Computed values

amorphous In-Zn-O with In:Zn = 5:1, O atom (bonded to 4 In; 3.10 Å from the defect) at an O vacancy (charge 0; the missing O was bonded to 3 In; nearest metals In at 1.7 Å, In at 1.8 Å, In at 2.1 Å, In at 3.5 Å and In at 3.8 Å) by LAK on r2SCAN geometries (remark: such values missed their lab check; a learned potential made the glass; it may ionize in a larger cell) → quadrupole coupling C_Q of ¹⁷O -2.28 MHz
aqueous conversion of [Sr(C4H4O6)(H2O)6] (dodecahedral, singlet, ligand bound by 2 carboxyl O, protonated at alcohol O ×2) to [Sr(C4H4O6)(H2O)7] (capped square antiprismatic, singlet, ligand bound by 2 carboxyl O, protonated at alcohol O ×2), balanced by liquid water; ligand, in any protonation state: L-tartrate by LC-ωPBE-D3(BJ)/SMD//B3LYP-D4 with no outer waters (remark: not checked against measurements) → standard Gibbs energy change at 25 °C 16.3 kJ/mol
o-HfO2 [Pca21], Al_i by r2SCAN with HSE06 band edges (remark: a lower state may be missing; the host's gap may be too narrow) → transition level above valence band (+3/+1) 4.58 eV, transition level below conduction band (+3/+1) 1.50 eV
reaction Ru(cod)(CO)3* → Ru(cod)(CO)2* + CO* on Ru(0001) precovered with 7.5 O per nm², 1.59 nm² cell, cod: 1,5-cyclooctadiene by harmonic transition-state theory on optB88-vdW//rev-vdW-DF2 (remark: the same calculation in rev-vdW-DF2 missed its lab check on clean surfaces' barriers; a ligand is bound by another atom than usual; the barrier may be far too high, as the path may not begin at the reactant's lowest pose; may be too fast, as any rise to the separated fragments isn't counted) → log10 of the forward rate constant in s⁻¹ (200 °C) 9.3, log10 of the forward rate constant in s⁻¹ (300 °C) 10.0, log10 of the forward rate constant in s⁻¹ (400 °C) 10.5
a shorted capacitor of polar (Pca21) ZrO2 (001) between Ti-ended TiN(111) electrodes, 8 cation planes thick, rock-salt TiN strained to fit the film, abrupt single-domain model, polarization counted from cubic fluorite, with 1/2 O removed and 1/2 F added for each outermost cation at its top interface by TASK on r2SCAN+rVV10 geometries (remark: not checked against measurements; a band edge is near the Fermi level in r2SCAN+rVV10, so carriers may spill into the film; electrons in the film probably pin an interface's barrier) → difference between the polarities in the two interfaces' mean electron barrier (polarized up minus down) 0.39 eV
cubic Ir [Fm-3m], adsorbed N* on the (111) facet, unreconstructed, with the B step (close-packed, with a triangular microfacet), on the vicinal (332) surface with terraces 12.5 Å wide, one N per 8.1 Å of step, with N at the step, in an hcp hollow, bonded to 1 Ir of the step's edge and 2 Ir of the terrace by DFT-PBEsol → height above the unrelaxed step edge 1.09 Å, offset from the unrelaxed step edge towards the lower terrace -1.64 Å, shortest N-Ir distance 1.95 Å
reaction CoCp(CO)2* → CoCp(CO)* + CO* on Si-terminated CoSi2(111) precovered with 5.4 CH3 per nm², 1.49 nm² cell by rev-vdW-DF2 (remark: the surface itself rearranges) → Co-C distance in the transition state (breaking bond) 2.76 Å, magnitude of the transition state's imaginary frequency (rigid slab) 42 cm-1, net Bader charge on the adsorbate in the transition state -1.43 e, zero-point correction to the forward barrier 0.00 eV
aqueous reaction Si(OH)2NH(SiH2NH) (ring cluster model of silicon nitride) + HF with Si–N cleavage at Si(OH)2-NH, 3 further explicit waters, etchant at 1 mol/L, direct path with no adduct by PBE0-D3(BJ)/SMD//B3LYP-D4 (remark: this method missed its lab check; ωB97M-V's Si-N barriers are far below those from measured etch rates) → Gibbs energy barrier at 25 °C (largest rise from the reactants or any minimum reached first) 27.6 kJ/mol, log10 of the Eyring rate per bond in s⁻¹ (25 °C, 1 mol/L of etchant) 8.0
monoclinic ZrO2 [P21/c], Cl on O's site next to interstitial F, charge -1, spin 1/2, on the O site with 3 Zr at a mean 2.09 Å, about C1 symmetry, nucleus: Zr with 7 O at 2.05 to 2.28 Å, 5.63 Å from the atom with the most spin by DD-PBE0 on HSE06 geometries (remark: hardly checked against measurements for such a metal; the orbital term is left out, and may be large; the isotropic part lacks core polarization) → axial ⁹¹Zr hyperfine coupling b (A∥ = a + 2b) 0.23 MHz
LuCu2 [Imma] by PBEsol + Boltzmann transport (remark: the same calculation in r2SCAN missed its lab check) → phonon-limited resistivity at 373 K (along a) 15.6 μΩ cm, phonon-limited resistivity at 373 K (along b) 24.3 μΩ cm, phonon-limited resistivity at 373 K (along c) 31.2 μΩ cm, phonon-limited resistivity at 373 K (averaged over directions) 21.9 μΩ cm
amorphous SiO2 slab carrying 4.1 F atoms per nm² of surface, etch step (*O)SiF3 + CHF3(g) → *OCHF2 + SiF4(g) (CHF3 breaking the last Si-O back bond; once the site has reacted with 2 HF), at the Si that starts bonded to F at 1.56, F at 1.57, F at 1.57 and O at 1.60 Å, whose 1.60 Å bond breaks, 1.45 nm² cell by r2SCAN+rVV10 (remark: one patch of a glass that a learned potential made; one site of one small amorphous model; the surface is metastable, as it has a lower form) → change in the cell's outward dipole (at the transition state, from the surface before the step) -0.50 e Å, change in the cell's outward dipole (after the step, with any gaseous product gone, from the surface before the step) 0.13 e Å
cubic NiAl [Pm-3m], Sc_Ni, rich limits set by the pure elements or spontaneous vacancies, ignoring other compounds by PBEsol on r2SCAN geometries (remark: not checked against measurements) → solution energy (Ni-rich, Sc from bulk Sc) 2.14 eV, solution energy (Al-rich, Sc from bulk Sc) 1.02 eV
interstitial H in amorphous In-La oxide (In:La = 5:1) by hybrid DFT (HSE06) (remark: a learned potential made the glass; probably too shallow; leaves out levels buried in the valence band) → standard deviation over sites of the filled Kohn-Sham level of H (charge -1) 0.29 eV
amorphous In-Ga-Zn oxide (In:Ga:Zn = 2:1:3), O atom (neighbours Ga at 1.93 Å (which has 4 O), In at 2.08 Å (5 O), In at 2.23 Å (6 O); 1.95 Å from the defect) at an O vacancy (charge +2; the missing O was bonded to 3 In and 1 Zn; nearest metals In at 2.1 Å, In at 2.4 Å, In at 2.7 Å, Zn at 2.8 Å and Zn at 3.4 Å) by HSE06 on r2SCAN geometries (remark: such values missed their lab check; a learned potential made the glass; includes a lasting rearrangement of the glass) → quadrupole coupling C_Q of ¹⁷O 5.31 MHz, field-gradient asymmetry η 0.84
the aqueous cleavage of the Ge-Ge bond of Ge(OH)3-GeH3 (a cluster model of germanium) by HF2⁻ with NH4⁺, 3 further explicit waters, etchant at 1 mol/L, its parts already together, an alternative to the lowest path found, direct path with no adduct by r2SCAN-D4/SMD//B3LYP-D4 (remark: this method missed its lab check; ωB97M-V's barriers for Ge and SiGe are far above those from measured etch rates) → Gibbs energy barrier at 25 °C (largest rise from the reactants or any minimum reached first) 137.5 kJ/mol
amorphous In-Zn-O with In:Zn = 1:2, Zn atom (bonded to 4 O; 3.58 Å from the defect) at an O vacancy (charge 0; the missing O was bonded to 2 In and 1 Zn; nearest metals Zn at 1.6 Å, In at 1.7 Å, In at 1.8 Å, In at 3.3 Å and Zn at 3.6 Å) by HSE06 on r2SCAN geometries (remark: such values missed their lab check; a learned potential made the glass) → quadrupole coupling C_Q of ⁶⁷Zn -18.9 MHz
hydroxylated MgO(111), with 13.1 bridging OH per nm², recoil ejection of H from the surface, kick along the outward normal to the H atom, which has 1 H-O bond to the surface and is outermost, 0.91 nm² cell at 0 K by r2SCAN molecular dynamics (remark: not checked against measurements) → threshold recoil energy 5.50 eV, ratio of the threshold recoil energy to the frozen-atom removal energy 1.03
polar orthorhombic (Pca21) HfO2 with Gd on 12.5% of the cation sites and F on 6.25% of the anion sites, stress-free, one quasi-random Hf28Gd4O60F4 cell, single domain, axis 1 the long one and 3 along the polarization as counted from fluorite by hybrid DFT (HSE06) (remark: not checked against measurements) → elastic constant C11 359 GPa, elastic constant C22 387 GPa, elastic constant C33 384 GPa, elastic constant C23 131 GPa, elastic constant C13 111 GPa, elastic constant C12 139 GPa
cubic IrAl [Pm-3m], Mn_Al by DFT (r2SCAN) (remark: not checked against measurements; the ideal crystal is unstable in this method) → solution energy (against bulk Mn and bulk Al) 0.68 eV
Ti(CH3O)Br3 + CH3OH → Ti(CH3O)2Br2 + HBr (gas-phase protonolysis) by transition-state theory with Eckart tunneling on PW6B95-D3(BJ)//ωB97X-D3(BJ) (remark: the same calculation in ωB97M-V missed its lab check on rates) → log10 of the rate constant in cm³ molecule⁻¹ s⁻¹ (100 °C, high-pressure limit) -17.3, log10 of the rate constant in cm³ molecule⁻¹ s⁻¹ (200 °C, high-pressure limit) -16.6, log10 of the rate constant in cm³ molecule⁻¹ s⁻¹ (300 °C, high-pressure limit) -16.2, log10 of the rate constant in cm³ molecule⁻¹ s⁻¹ (400 °C, high-pressure limit) -15.8
adsorbed Al(C2H5)2F on Al/Ru-terminated RuAl(110) by r2SCAN+rVV10//rev-vdW-DF2 (remark: the same calculation in rev-vdW-DF2 missed its lab check; the slab's lower magnetic state isn't used) → adsorption energy (negative if bound) -2.36 eV, formation energy (against Al(s), CH4(g), HF(g) and H2(g)) -0.54 eV
W(OH)3F3···H2O precursor complex on the gas-phase protolysis pathway to W(OH)4F2 + HF, singlet by ωB97X-D3(BJ) → entropy at 298 K and 1 bar relative to the separated reactants -133.7 J/(mol K), H-O distance (additional bond between the two reactants) 1.62 Å, H-O Mayer bond order (additional bond between the two reactants) 0.17, total Hirshfeld charge on the first reactant's atoms -0.09 e
beta-Si3N4, Ir_Si, charge +1, no free-carrier scattering, averaged over directions by PBEsol (partly with r2SCAN force constants) + T-matrix and Boltzmann transport (remark: the same calculation in r2SCAN missed its lab check on dopants that give free carriers; the defect's scattering is probably a little low; rough, as it's largely extrapolated to long waves; this method makes the pure crystal's conductivity far too high) → lattice thermal conductivity at 300 K (1e21 defects/cm³) 12.9 W/(m K)
Sb2Te3, Te primary knock-on atom (PKA), tetradymite structure, bonded to 3 Sb, 140-atom cell at 0 K, at r2SCAN+rVV10's lattice, kicked along [-1 0.34 0.66 -0.45], 100° from pointing at a bonded neighbour, on a line that passes 1.7 Å from the Te atom 3.5 Å ahead, one trajectory after a recoil of 17.2 eV by RPBE on r2SCAN geometries (remark: not checked against measurements) → energy stored in the relaxed damage 2.59 eV